Crystal  Space group  Functional  Remark  Isotropic average of the lattice thermal conductivity tensor at room temperature [W/mK]  κ_ph ∥ c at room temperature [W/mK]  Orientation-averaged phonon thermal conductivity at room temperature for isotopically pure material [W/mK]
Cd₃BeS₂Te₂  R3m  r2SCAN  doubtful  4.085  2.372  4.202